First-principles data

formula & symmetry & theory & remark & magnetic moment [μB per atom] \\
\hline
K4CuF6 & I4/mmm, No. 139 & r²SCAN & the magnetic order is undecided & 0.09 \\
KCu6As3 & Cm, No. 8 & r²SCAN & - & 0.00 \\